{"compound": "Ba5Tl3O", "space_group": "P4/nmm", "system": "(110) surface", "method": "r2SCAN", "surface energy [J/m^2]": 0.38}
{"compound": "InZn4Li7Si4S16(11-1) slab", "space_group": "P2, No. 3", "method": "r2SCAN", "surface energy [J/m^2]": 0.23}
{"compound": "Mo3Sc(311) slab", "space_group": "Fm-3m, No. 225", "method": "r2SCAN", "surface energy [J/m^2]": 2.12}
{"compound": "Ga4As2O9(100) slab", "space_group": "P2/m, No. 10", "method": "r2SCAN", "surface energy [J/m^2]": 0.91}
{"compound": "antiperovskite BiCa3N(210) slab", "space_group": "Pm-3m, No. 221", "method": "r2SCAN", "surface energy [J/m^2]": 1.05}
{"compound": "6H-Ru2InBa3O9(10-10) slab", "method": "r2SCAN", "surface energy [J/m^2]": 0.95}
{"compound": "Sc14Rb4Se14S7(001) slab", "space_group": "C2/m, No. 12", "method": "r2SCAN", "surface energy [J/m^2]": 0.30}
{"compound": "MoW2Ta(100) slab", "space_group": "Pmma, No. 51", "method": "r2SCAN", "surface energy [J/m^2]": 3.27}
{"compound": "YGe3(130) slab", "space_group": "Cmcm, No. 63", "method": "LDA", "surface energy [J/m^2]": 1.13}
{"compound": "RuSc3Br4(10-1) slab", "space_group": "P2_1/m, No. 11", "method": "r²SCAN+rVV10", "surface energy [J/m^2]": 0.15}
{"compound": "Cu15Cd8InSi8Te8S24", "space_group": "P1", "system": "(01-1) surface", "method": "r2SCAN", "surface energy [J/m^2]": 0.39}
{"compound": "cubic Al3Zr(111) slab", "method": "r2SCAN", "surface energy [J/m^2]": 1.09}
{"compound": "Ti4GdC2O4(001) slab", "space_group": "P2/m, No. 10", "method": "r2SCAN", "surface energy [J/m^2]": 1.26}
{"compound": "Zr2ZnN", "space_group": "C2/m", "system": "(13-2) surface", "method": "LDA", "surface energy [J/m^2]": 1.64}
{"compound": "ordered In0.6Ga0.4As(11-20) slab", "space_group": "R3m, No. 160", "method": "r²SCAN+rVV10", "surface energy [J/m^2]": 0.69}
{"compound": "AlZr3Ge2Si3(301) slab", "space_group": "Cmcm, No. 63", "method": "r2SCAN", "surface energy [J/m^2]": 1.64}
{"compound": "AlGaMg(112) slab", "space_group": "Pnma, No. 62", "method": "r2SCAN", "surface energy [J/m^2]": 0.78}
{"compound": "wurtzite BeTe(11-20) slab", "method": "r²SCAN+rVV10", "surface energy [J/m^2]": 0.54}
{"compound": "FeCo2Al4", "space_group": "I4/mmm", "system": "(213) surface", "method": "r2SCAN", "surface energy [J/m^2]": 2.17}
{"compound": "Sm2Pr3Ge3(0001) slab", "space_group": "P6_3/mcm, No. 193", "method": "PBEsol", "surface energy [J/m^2]": 1.00}
{"compound": "beta-PtO2", "space_group": "Pnnm", "system": "(110) surface", "method": "r2SCAN", "surface energy [J/m^2]": 1.48}
{"compound": "GaCu3Ca4(001) slab", "space_group": "Amm2, No. 38", "method": "r2SCAN", "surface energy [J/m^2]": 0.52}
{"compound": "WVAgO6(110) slab", "space_group": "P-1, No. 2", "method": "r2SCAN", "surface energy [J/m^2]": 0.51}
{"compound": "Ti5Al11", "space_group": "C2/m", "system": "(11-1) surface", "method": "r2SCAN", "surface energy [J/m^2]": 1.39}
{"compound": "Nb2MgO4(110) slab", "space_group": "Pnnm, No. 58", "method": "r2SCAN", "surface energy [J/m^2]": 1.82}
{"compound": "Co2FeSi3(121) slab", "space_group": "Pnma, No. 62", "method": "r2SCAN", "surface energy [J/m^2]": 2.28}
{"compound": "InCuIr2Hf3Sb2(021) slab", "space_group": "Imm2, No. 44", "method": "r2SCAN", "remark": "may be polar", "surface energy [J/m^2]": 1.90}
{"compound": "TaIr2HfSr4O12(110) slab", "space_group": "P-1, No. 2", "method": "r2SCAN", "surface energy [J/m^2]": 1.40}
{"compound": "Zn2P2S6(001) slab", "space_group": "C2/m, No. 12", "method": "r2SCAN", "surface energy [J/m^2]": 0.03}
{"compound": "Cu2Be3B", "space_group": "R-3m", "system": "(11-20) surface", "method": "PBEsol", "surface energy [J/m^2]": 1.97}
{"compound": "La6Cu5Sb8", "space_group": "P2221", "system": "(011) surface", "method": "r2SCAN", "surface energy [J/m^2]": 0.96}
{"compound": "CuPt4K(21-31) slab", "space_group": "P-6m2, No. 187", "method": "r2SCAN", "surface energy [J/m^2]": 1.36}